First-principles data

Task: estimate the DFT (LDA) result for lanthanum and niobium co-doped tetragonal-phase ZrO2 (P42/nmc), at 12.5% and 12.5% of cation sites, respectively (no applied stress, one SQS realization with cell contents Zr24La4Nb4O64) (remark: not checked against measurements).
Answer: tr(ε∞)/3 5.63

Q: What does DFT (LDA) give for tetragonal (P42/nmc) ZrO2 with Al on 6.25% of the cation sites and compensating vacancies on 1.56% of the O sites (clamped to the polar phase's (111) plane at +1% biaxial strain, in its own lowest orientation, one quasi-random Zr30Al2O63 cell) (remark: not checked against measurements)?
A: The tr(ε∞)/3 is 5.42.

Task: estimate the DFT-r2SCAN result for polar orthorhombic (Pca21) HfO2 with Yb on 12.5% of the cation sites and compensating vacancies on 3.12% of the O sites (no applied stress, one SQS realization with cell contents Hf28Yb4O62) (remark: not checked against measurements).
Answer: tr(ε∞)/3 4.57

Task: estimate the DFT-PBEsol result for polar orthorhombic Hf0.5Zr0.5O2 (space group Pca2_1) with 6.25% of the cations replaced by Sc and 3.12% of the anions replaced by F (no applied stress, one SQS realization with cell contents Hf15Zr15Sc2O62F2) (remark: not checked against measurements).
Answer: tr(ε∞)/3 5.24

Q: What does DFT-PBEsol give for charge-compensated Co-doped tetragonal HfO2 (P42/nmc) with Co on 3.12% of cation sites and vacancies on 1.56% of O sites (no applied stress, one SQS realization with cell contents Hf31CoO63) (remark: not checked against measurements; the tetragonal cell is distorted, and is tetragonal only on average; the cell is held, and may deform if free)?
A: The tr(ε∞)/3 is 5.17.

Q: What does DFT-PBEsol give for tetragonal (P42/nmc) Hf0.5Zr0.5O2 with Tb on 12.5% of the cation sites and compensating vacancies on 3.12% of the O sites (stress-free, one quasi-random Hf14Zr14Tb4O62 cell) (remark: not checked against measurements; the tetragonal cell is distorted, and is tetragonal only on average; nearer to cubic than to tetragonal)?
A: The tr(ε∞)/3 is 5.25.

Q: What does r2SCAN+rVV10 give for polar orthorhombic (Pca21) Hf0.5Zr0.5O2 with La on 12.5% of the cation sites and W on 6.25% of the cation sites (no applied stress, one SQS realization with cell contents Hf13Zr13La4W2O64) (remark: not checked against measurements)?
A: The tr(ε∞)/3 is 4.94.

Q: What does r2SCAN+rVV10 give for charge-compensated Er-doped tetragonal HfO2 (P42/nmc) with Er on 18.8% of cation sites and vacancies on 4.69% of O sites (no applied stress, one SQS realization with cell contents Hf26Er6O61) (remark: not checked against measurements; the tetragonal cell is distorted, and is tetragonal only on average; the cell is held, and may deform if free; nearer to cubic than to tetragonal)?
A: The tr(ε∞)/3 is 4.60.

Q: What does DFT (LDA) give for monoclinic (P21/c) Hf0.5Zr0.5O2 with B on 6.25% of the cation sites and compensating vacancies on 1.56% of the O sites (stress-free, one quasi-random Hf15Zr15B2O63 cell) (remark: not checked against measurements)?
A: The tr(ε∞)/3 is 4.96.

Q: What does DFT-PBEsol give for Ce-doped tetragonal HfO2 (P42/nmc) with 6.25% of the cation sites substituted (Hf30Ce2O64 SQS supercell, one configuration, matched to the polar phase's (111) plane at 0% biaxial strain, own lowest-energy orientation) (remark: not checked against measurements)?
A: The tr(ε∞)/3 is 5.37.

Q: What does r2SCAN+rVV10 give for baddeleyite-type (P21/c) HfO2 with 6.25% Mo substitution and 3.12% charge-compensating vacancies, both as a share of cation sites (no applied stress, one SQS realization with cell contents Hf29Mo2O64) (remark: not checked against measurements)?
A: The tr(ε∞)/3 is 4.79.

Q: What does DFT-HSE06 give for magnesium and tantalum co-doped tetragonal-phase HfO2 (P42/nmc), at 6.25% and 12.5% of cation sites, respectively (no applied stress, one SQS realization with cell contents Hf26Ta4Mg2O64) (remark: not checked against measurements; the tetragonal cell is distorted, and is tetragonal only on average)?
A: The tr(ε∞)/3 is 4.39.

Task: estimate the DFT-HSE06 result for monoclinic (P21/c) HfO2 with Al on 12.5% of the cation sites and compensating vacancies on 3.12% of the O sites, with the dopants clustered on neighbouring sites (Hf28Al4O62 periodic cell, no epitaxial constraint, relaxed lattice) (remark: not checked against measurements).
Answer: tr(ε∞)/3 4.10

Task: estimate the DFT-PBEsol result for polar orthorhombic (Pca2_1) Hf0.5Zr0.5O2, La on 6.25% of cation sites, Ge on 3.12% of cation sites, compensating O vacancies on 1.56% of O sites (no applied stress, one SQS realization with cell contents Zr15Hf14La2GeO63) (remark: not checked against measurements).
Answer: tr(ε∞)/3 5.24

Q: What does r2SCAN+rVV10 give for charge-compensated Y-doped tetragonal Hf0.5Zr0.5O2 (P42/nmc) with Y on 6.25% of cation sites and vacancies on 1.56% of O sites (Hf15Zr15Y2O63 SQS supercell, one configuration, matched to the polar phase's (001) plane at -3% biaxial strain, own lowest-energy orientation) (remark: not checked against measurements)?
A: The tr(ε∞)/3 is 4.88.

Q: What does DFT-HSE06 give for polar orthorhombic (Pca21) HfO2 with Si on 3.12% of the cation sites and Sn on 3.12% of the cation sites (stress-free, one quasi-random Hf30SiSnO64 cell) (remark: not checked against measurements)?
A: The tr(ε∞)/3 is 4.37.

Q: What does r2SCAN+rVV10 give for P21/c ZrO2 with 12.5% of the cations replaced by Lu and 12.5% by Ta (no applied stress, one SQS realization with cell contents Zr24Lu4Ta4O64) (remark: not checked against measurements)?
A: The tr(ε∞)/3 is 4.90.

Q: What does DFT (LDA) give for P21/c-phase ZrO2 with 3.12% of cation sites Al, 3.12% of cation sites Ga and 1.56% of O sites vacant to compensate charge (no applied stress, one SQS realization with cell contents Zr30AlGaO63) (remark: not checked against measurements)?
A: The tr(ε∞)/3 is 5.19.

Q: What does DFT-r2SCAN give for m-phase Hf0.5Zr0.5O2 (P21/c) with a silicon content of 6.25% of all cations (no applied stress, one SQS realization with cell contents Hf15Zr15Si2O64) (remark: not checked against measurements)?
A: The tr(ε∞)/3 is 4.60.

Task: estimate the r2SCAN+rVV10 result for tetragonal P42/nmc ZrO2 (coherent with the (101) plane of the polar phase at +1% biaxial strain, in its own most stable orientation) (remark: not checked against measurements).
Answer: tr(ε∞)/3 5.09

Task: estimate the DFT-r2SCAN result for O-deficient, Ba-doped monoclinic HfO2 (P21/c), 6.25% of cation sites holding Ba and 3.12% of O sites empty for charge neutrality (no applied stress, one SQS realization with cell contents Hf30Ba2O62) (remark: not checked against measurements).
Answer: tr(ε∞)/3 4.48

Q: What does DFT-PBEsol give for charge-compensated Ca-doped tetragonal Hf0.5Zr0.5O2 (P42/nmc) with Ca on 6.25% of cation sites and vacancies on 3.12% of O sites (no applied stress, one SQS realization with cell contents Hf15Zr15Ca2O62) (remark: not checked against measurements; the tetragonal cell is distorted, and is tetragonal only on average)?
A: The tr(ε∞)/3 is 5.21.

Task: estimate the DFT-HSE06 result for O-deficient, Lu-doped monoclinic ZrO2 (P21/c), 6.25% of cation sites holding Lu and 1.56% of O sites empty for charge neutrality (no applied stress, one SQS realization with cell contents Zr30Lu2O63) (remark: not checked against measurements).
Answer: tr(ε∞)/3 4.44

Q: What does r2SCAN+rVV10 give for O-deficient, Yb-doped monoclinic ZrO2 (P21/c), 18.8% of cation sites holding Yb and 4.69% of O sites empty for charge neutrality (no applied stress, one SQS realization with cell contents Zr26Yb6O61) (remark: not checked against measurements; the monoclinic phase is strongly distorted)?
A: The tr(ε∞)/3 is 4.64.